DFT-r2SCAN gives InSc3CN (space group P-3m1, No. 164) an incompressibility of 103 GPa.

r2SCAN+rVV10 predicts that Mg3Rb2SiAs4 (space group C222, No. 21) has an incompressibility of 28 GPa.

DFT-r2SCAN gives Na3PrB2O6 (space group P2_1/c, No. 14) an incompressibility of 66 GPa.

r2SCAN+U gives MoSr2O4 (space group Immm, No. 71) an incompressibility of 142 GPa.

DFT-r2SCAN predicts that ZnPO3F (space group P-1) has an incompressibility of 28 GPa.

r2SCAN+rVV10 gives PdTa2S6 (space group C2/m, No. 12) an incompressibility of 49 GPa.

DFT-r2SCAN gives CrLiRbO4 (space group P6_3, No. 173) an incompressibility of 33 GPa.

r2SCAN+rVV10 gives Mg2Ga2Se5 (space group P-3m1) an incompressibility of 40 GPa.

DFT-r2SCAN predicts that Rh2HoB2C (space group I4/mmm, No. 139) has an incompressibility of 217 GPa.

r2SCAN+rVV10 gives Sb4P6Se18 (space group P2_1/c, No. 14) an incompressibility of 22 GPa.

DFT-r2SCAN predicts that Cr4Sc2Si5 (space group Ibam, No. 72) has an incompressibility of 107 GPa.

DFT-r2SCAN gives In6Ni4Ba (space group I-42m, No. 121) an incompressibility of 82 GPa.